{"compound": "monoclinic Hf3SSe3Te4Zr", "space_group": "Cm", "method": "r²SCAN+D3(BJ)", "enthalpy of formation [eV/atom]": -1.30}
{"compound": "monoclinic AlGa2InP4", "space_group": "Cm", "method": "PBE", "enthalpy of formation [eV/atom]": -0.41}
{"compound": "orthorhombic ClIn2N", "space_group": "Pmn21", "method": "PBE+D3(BJ)", "enthalpy of formation [eV/atom]": -0.17}
{"compound": "orthorhombic N2NbTa", "space_group": "Imm2", "method": "PET-OMat-S (machine-learned potential)", "enthalpy of formation [eV/atom]": -1.17}
{"compound": "Hf2N2ClBr", "space_group": "R3m", "system": "sheet, 1 layer", "method": "LDA", "enthalpy of formation [eV/atom]": -2.33}
{"compound": "rhombohedral GeSb2SeTe3", "space_group": "R3m", "method": "LDA", "enthalpy of formation [eV/atom]": -0.15}
{"compound": "1T-Te2V", "method": "vdW-DF-C09", "remark": "doubtful: it includes the strain energy of another functional's geometry", "enthalpy of formation [eV/atom]": -0.28}
{"compound": "orthorhombic GeNiPtSi", "space_group": "Pmn21", "method": "r²SCAN", "remark": "doubtful: it includes the strain energy of another functional's geometry", "enthalpy of formation [eV/atom]": -0.47}
{"compound": "monoclinic Bi4GeSe8Sn", "space_group": "Cm", "system": "freestanding sheet, 1 layer thick", "method": "r²SCAN+D3(BJ)", "enthalpy of formation [eV/atom]": -0.33}
{"compound": "rhombohedral Cl2LaN2Nb", "space_group": "R3m", "system": "freestanding sheet, 1 layer thick", "method": "optB88-vdW", "remark": "doubtful: it includes the strain energy of another functional's geometry", "enthalpy of formation [eV/atom]": -1.76}
{"compound": "B1 CGe", "method": "r²SCAN", "remark": "doubtful: it includes the strain energy of another functional's geometry", "enthalpy of formation [eV/atom]": 1.23}
{"compound": "monoclinic As2GaIn", "space_group": "C2", "method": "MACE-MPA-0 (machine-learned potential)", "enthalpy of formation [eV/atom]": -0.28}